Formula; Symmetry; Theory; Result
Ag7Zn4Al; C2/m, No. 12; r²SCAN; volume 15.9 Å³/atom
LiPb2Br6; Pnnm, No. 58; r2SCAN+rVV10; "mean Bader charge (Li) 0.91 e; mean Bader charge (Pb) 1.24 e; mean Bader charge (Br) -0.57 e"